Calculations on interstitial fluorine paired with substitutional zirconium on the indium site in c-In2O3 (charge +1, spin 1/2, on the In site with 6 O at a mean 2.19 Å, about C1 symmetry, nucleus: In with 6 O at 2.11 to 2.22 Å, 4.67 Å from the atom with the most spin) with r2SCAN on HSE06 geometries (remark: a lower, rearranged state exists) yield a CQ(¹¹⁵In) of -100 MHz and a N↑ − N↓ in the atom's Voronoi cell of 0.001 electrons.